Simulation summary

Formula; Space group; Functional; Remark; Magnetic moment [μB/atom]; experiment
Heusler Rh₂MnGe; No. 225; vdW-DF-cx; in its own antiferromagnetic order; 0.00; saturation moment per atom 1.07 μB (L2_1)
Co3S4; Fd-3m; RPBE; in its own antiferromagnetic order; 0.00; -